Simulation summary

TPSS predicts that YC2 (Fmmm) has a density of states N(E) averaged over approximately EF ± 0.4 eV of 0.266 states/eV per atom.
DFT-r2SCAN gives ScPt2Zn3 (Cmmm, no. 65) a density of states N(E) averaged over approximately EF ± 0.4 eV of 0.483 states/eV per atom.
DFT (LDA) predicts that NbV3Ni4 (I4mm, no. 107) has a density of states N(E) averaged over approximately EF ± 0.4 eV of 0.952 states/eV per atom.
DFT-HSE06 predicts that TaVIr2O8 (Immm, no. 71) (+0.5% biaxial strain in the (001) plane) has a density of states N(E) averaged over approximately EF ± 0.4 eV of 0.118 states/eV per atom, a largest on-site spin moment of 1.092 μ_B, a strain-induced change in total energy of 1.224 meV/atom and a mean biaxial stress (tension positive) of 3.608 GPa.
OFR2 gives ordered Ge0.5Si5.5C (R3m, no. 160) (-0.8% uniaxial strain along [0001]) a density of states N(E) averaged over approximately EF ± 0.4 eV of 0.089 states/eV per atom.
DFT (LDA) predicts that TaPd2 (Cmcm, no. 63) has a density of states N(E) averaged over approximately EF ± 0.4 eV of 0.598 states/eV per atom.
DFT-r2SCAN gives Sc4TiVNi6 (C2/m, no. 12) (at 15 GPa) a density of states N(E) averaged over approximately EF ± 0.4 eV of 0.725 states/eV per atom.
optB88-vdW predicts that ordered In0.25Ga0.25Al0.5Sb0.75As0.25 (Cm, no. 8) has a density of states N(E) averaged over approximately EF ± 0.4 eV of 0.467 states/eV per atom.